DFT results

Task: estimate the ωB97M-V//ωB97X-D3(BJ) result for In(CH3)3 + AlH3 → InH(CH3)2 + AlH2(CH3) (gas-phase ligand exchange) (remark: not checked against measurements).
Answer: 298 K reaction enthalpy -26.0 kJ mol⁻¹, Gibbs free energy of reaction at 100 °C and 1 bar -31.2 kJ mol⁻¹, Gibbs free energy of reaction at 200 °C and 1 bar -32.9 kJ mol⁻¹, Gibbs free energy of reaction at 300 °C and 1 bar -34.6 kJ mol⁻¹ and Gibbs free energy of reaction at 400 °C and 1 bar -36.4 kJ mol⁻¹

Q: What does r²SCAN-D4//PBE0-D3(BJ) give for the gas-phase reaction Al(acac)Cl2 → AlCl2 + acac (acac: acetylacetonate) (remark: not checked against measurements)?
A: The ΔH_298K of reaction is 572.5 kJ mol⁻¹.

Q: What does r²SCAN-D4//PBE0-D3(BJ) give for the gas-phase reaction CH3C(CH3)NC(CH3)O → CH3C(CH3)NCO + CH3?
A: The ΔH_298K of reaction is 262.9 kJ mol⁻¹.

Task: estimate the PBE0-D3(BJ)//ωB97X-D3(BJ) result for the gas-phase reaction Mo(cyclo[CH2CHCHCHCHCHCH])(CO)2 + Si(NH2)4 → MoH(cyclo[CH2CHCHCHCHCHCH])(NHSi(NH2)3)(CO)2 (second reactant: a molecular model of an amino group; surface modeled: silicon nitride) (remark: not checked against measurements).
Answer: 298 K reaction enthalpy -22.7 kJ mol⁻¹

Q: What does optB88-vdW//PBE0-D3(BJ) give for the gas-phase reaction Cu(dmap)2 → CuH(dmap) + CH3N(CH3)CH2C(CH3)O (dmap: 1-dimethylamino-2-propoxide) (remark: not checked against measurements)?
A: The ΔH_298K of reaction is 179.7 kJ mol⁻¹.

Q: What does optB88-vdW//PBE0-D3(BJ) give for the gas-phase reaction Ta(CH3)3Cl2 → Ta(CH3)2Cl2 + CH3 (remark: not checked against measurements)?
A: The ΔH_298K of reaction is 253.5 kJ mol⁻¹.

Q: What does optB88-vdW//PBE0-D3(BJ) give for the gas-phase reaction Pt(PF3)4 → Pt(PF3)3 + PF3 (remark: not checked against measurements)?
A: The ΔH_298K of reaction is 89.0 kJ mol⁻¹.

Task: estimate the r²SCAN-D4//ωB97X-D3(BJ) result for the gas-phase reaction Ru(chd)(CO)2 + Si(CH3)(OSiH3)3 → Ru(Si(OSiH3)3)(CH3)(chd)(CO)2 (second reactant: a molecular model of a methyl; surface modeled: a low-k organosilicate; chd: 1,3-cyclohexadiene) (remark: not checked against measurements).
Answer: 298 K reaction enthalpy -1.5 kJ mol⁻¹

Q: What does ωB97M-V//ωB97X-D3(BJ) give for the gas-phase reaction Mo(CO)5 + Si(OH)2(OSiH3)2 → MoH(OSi(OH)(OSiH3)2)(CO)5 (second reactant: a molecular model of a geminal silanol; surface modeled: silica) (remark: not checked against measurements)?
A: The 298 K reaction enthalpy is -37.1 kJ mol⁻¹, the Gibbs free energy of reaction at 100 °C and 1 bar is 36.2 kJ mol⁻¹, the Gibbs free energy of reaction at 200 °C and 1 bar is 56.5 kJ mol⁻¹, the Gibbs free energy of reaction at 300 °C and 1 bar is 76.7 kJ mol⁻¹ and the Gibbs free energy of reaction at 400 °C and 1 bar is 96.7 kJ mol⁻¹.

Task: estimate the RPBE//PBE0-D3(BJ) result for the gas-phase reaction Al(CH3CH(CH3)O)(CH3)2 → Al(CH3CH(CH3)O)(CH3) + CH3 (remark: not checked against measurements).
Answer: ΔH_298K of reaction 303.4 kJ mol⁻¹

Task: estimate the ωB97M(2)//PBE0-D3(BJ) result for the gas-phase reaction AlH2(CH3O) → AlH(CH3O) + H (remark: not checked against measurements).
Answer: ΔH_298K of reaction 355.5 kJ mol⁻¹

Task: estimate the ωB97M-V//PBE0-D3(BJ) result for the gas-phase reaction CH3CHNC(CH3)NC(CH2)CH3 → CH3CHNCNC(CH2)CH3 + CH3 (remark: not checked against measurements).
Answer: ΔH_298K of reaction 343.6 kJ mol⁻¹

Q: What does PBE0-D3(BJ) give for the gas-phase reaction SiH3(NiPr2) + H2O → SiH2(NiPr2)(OH) + H2?
A: The ΔH_298K for the reaction is -89.2 kJ mol⁻¹ and the reaction entropy change at 298 K, 1 bar is -37 J/(mol K).

Q: What does ωB97M(2)//PBE0-D3(BJ) give for the gas-phase reaction Al(CH3CH(CH2)CH3)2(hfac) → Al(CH3CH(CH2)CH3)2 + hfac (hfac: hexafluoroacetylacetonate) (remark: not checked against measurements)?
A: The ΔH_298K of reaction is 587.1 kJ mol⁻¹.

Q: What does PBE0-D3(BJ) give for the gas-phase reaction TeH(OH) → Te + H2O (remark: not checked against measurements; spin-orbit coupling is treated only roughly)?
A: The ΔH_298K for the reaction is 36.0 kJ mol⁻¹ and the reaction entropy change at 298 K, 1 bar is 99 J/(mol K).

Task: estimate the ωB97M(2)//PBE0-D3(BJ) result for the gas-phase reaction Ir(allyl)(chd) + NH3 → Ir(NH2)(chd) + propene (chd: 1,3-cyclohexadiene) (remark: not checked against measurements).
Answer: ΔH_298K for the reaction 54.6 kJ mol⁻¹

Task: estimate the PBE0-D3(BJ) result for the gas-phase reaction Se(OtBu)2 + NH3 → Se(NH2)(OtBu) + tBuOH (remark: not checked against measurements).
Answer: ΔH_298K for the reaction -6.6 kJ mol⁻¹ and reaction entropy change at 298 K, 1 bar 39 J/(mol K)

Task: estimate the r²SCAN+rVV10//PBE0-D3(BJ) result for the gas-phase reaction MoO3 → MoO2 + O (remark: not checked against measurements).
Answer: ΔH_298K of reaction 596.4 kJ mol⁻¹

Task: estimate the ωB97M-V//ωB97X-D3(BJ) result for the gas-phase reaction Si(CH3)3(OCH3) + cyclo[OSiH2OSiH2OSiH2] → Si(CH3)3(OSiH2OSiH2OSiH2OCH3) (second reactant: a molecular model of a siloxane ring of three Si; surface modeled: silica) (remark: not checked against measurements).
Answer: 298 K reaction enthalpy -43.4 kJ mol⁻¹, Gibbs free energy of reaction at 100 °C and 1 bar 14.3 kJ mol⁻¹, Gibbs free energy of reaction at 200 °C and 1 bar 31.1 kJ mol⁻¹, Gibbs free energy of reaction at 300 °C and 1 bar 48.0 kJ mol⁻¹ and Gibbs free energy of reaction at 400 °C and 1 bar 64.9 kJ mol⁻¹

Task: estimate the CCSD(T)//ωB97X-D3(BJ) result for the homogeneous gas reaction AlH(CH3)2 + H → Al(CH3)2 + H2 (abstraction by H).
Answer: 298 K reaction enthalpy -77.1 kJ mol⁻¹

Q: What does r²SCAN-D4//PBE0-D3(BJ) give for the gas-phase reaction ZnMe(NHiPr) → ZnHMe + HN=CMe2 (remark: not checked against measurements)?
A: The ΔH_298K for the reaction is 96.2 kJ mol⁻¹.

Q: What does CCSD(T)//ωB97X-D3(BJ) give for the gas-phase ligand exchange SiBr4 + Al(CH3)2Cl → SiBr3Cl + Al(CH3)2Br (remark: not checked against measurements)?
A: The 298 K reaction enthalpy is -4.5 kJ mol⁻¹.

Task: estimate the PBE0-D3(BJ)//ωB97X-D3(BJ) result for the gas-phase reaction HfCpCl3 + Si(OH)(CH3)(OSiH3)2 → Hf(OSi(CH3)(OSiH3)2)Cl3 + CpH (second reactant: a molecular model of a silanol beside a methyl; surface modeled: a low-k organosilicate) (remark: not checked against measurements).
Answer: 298 K reaction enthalpy 5.4 kJ mol⁻¹

Task: estimate the CCSD(T)//PBE0-D3(BJ) result for the gas-phase reaction CH2CHCHO → CH2CH + HCO (remark: not checked against measurements).
Answer: ΔH_298K of reaction 400.4 kJ mol⁻¹

Q: What does PBE0-D3(BJ)//ωB97X-D3(BJ) give for the gas-phase reaction MoH2Cp2 + cyclo[OSiH2OSiH2OSiH2] → MoH(OSiH2OSiH2OSiH3)Cp2 (second reactant: a molecular model of a siloxane ring of three Si; surface modeled: silica) (remark: not checked against measurements)?
A: The 298 K reaction enthalpy is 76.7 kJ mol⁻¹.

Q: What does PW6B95-D3(BJ)//ωB97X-D3(BJ) give for the gas-phase reaction SiCl(CH3)3 + Si(CH3)(OSiH3)3 → Si(CH3)4 + SiCl(OSiH3)3 (second reactant: a molecular model of a methyl; surface modeled: a low-k organosilicate) (remark: not checked against measurements)?
A: The 298 K reaction enthalpy is 25.2 kJ mol⁻¹.

Q: What does rev-vdW-DF2//PBE0-D3(BJ) give for the gas-phase reaction cyclo[C(O)CH2CHCHCHCHCHCH] → cyclo[C(O)CH2CHCHCHCHCCH] + H (remark: not checked against measurements; a species has a lower, rearranged form)?
A: The ΔH_298K of reaction is 392.8 kJ mol⁻¹.

Task: estimate the PW6B95-D3(BJ)//ωB97X-D3(BJ) result for the gas-phase abstraction Ru(cymene)(chd) + H → Ru(cyclo[C(CH(CH2)(CH3))CHCHC(CH3)CHCH])(chd) + H2 (chd: 1,3-cyclohexadiene, cymene: p-cymene) (remark: the same calculation in ωB97M-V missed its lab check on transition metals' reaction enthalpies).
Answer: 298 K reaction enthalpy -11.1 kJ mol⁻¹

Q: What does r²SCAN+rVV10//PBE0-D3(BJ) give for the gas-phase reaction Al(C2H5)2Cl → Al(C2H5)Cl + C2H5 (remark: not checked against measurements)?
A: The ΔH_298K of reaction is 290.8 kJ mol⁻¹.

Q: What does ωB97M(2)//PBE0-D3(BJ) give for the gas-phase reaction Sr(C5Me5)2 + HF → Sr(C5Me5)F + C5Me5H (remark: not checked against measurements)?
A: The ΔH_298K for the reaction is -21.6 kJ mol⁻¹.

Task: estimate the PBE0-D3(BJ)//ωB97X-D3(BJ) result for the gas-phase ligand exchange via proton transfer ScCl3 + CH3CH(CH3)OH → Sc(CH3CH(CH3)O)Cl2 + HCl (remark: the same calculation in ωB97M-V missed its lab check on transition metals' reaction enthalpies).
Answer: 298 K reaction enthalpy 10.3 kJ mol⁻¹

Q: What does r²SCAN-D4//PBE0-D3(BJ) give for the gas-phase reaction AlEt2Cl + NH3 → AlEtCl(NH2) + C2H6 (remark: not checked against measurements)?
A: The ΔH_298K for the reaction is -105.7 kJ mol⁻¹.